Computed values

formula	symmetry	functional	remark	K0 [GPa]
Mn5Co	P-62m	PBEsol	-	312
V3C	Cmcm	PET-OMat-S (machine-learned potential)	-	248
KNaAg2C4N4	P2/m	PET-OMAD-S (machine-learned potential)	-	17
TiMoSi2	Immm	MACE-MPA-0 (machine-learned potential)	-	210
Ru3Ti2Al	P-3m1	PBEsol	-	232
ZnY2	P4/mmm	PBEsol	-	53
Ga4PAsSb2	P3m1	PET-OMat-S (machine-learned potential)	-	52
In2GaP2Sb	P3m1	r2SCAN	-	59
ScInN2	Pmmn	PBEsol	-	194
SrCu2Al9	P6/mmm	PET-OMat-S (machine-learned potential)	-	67
BaBi2S2O4	C2	PBEsol	-	59
InGa6P7	I-4m2	GFN1-xTB (tight binding)	-	71
AgCu5	Pmmm	PBEsol	-	155
NiIr3	Pm-3m	HSE12s	doubtful	346
Ta2NbAsN2	Amm2	PBEsol	-	273
Y6Cu2AlIn3	I4mm	PET-MAD-S 1.6 (machine-learned potential)	-	61
Mg2CdZn2O5	R3m	PET-OMat-S (machine-learned potential)	-	112
Cd3HgSe2STe	Cm	Stillinger-Weber (force field)	-	52
Au2In2SnSb	R3m	PET-OMat-S (machine-learned potential)	-	62
Al4SiGe3O14	R-3m	MACE-MPA-0 (machine-learned potential)	-	223
RbKAuP	Ama2	PBEsol	-	23
NaBO2	I-42d	PBEsol	-	153
BaLaNi2Ru2Ge4	C222	PBEsol	-	94
PbGeSi4	P3m1	PET-OMAD-S (machine-learned potential)	-	66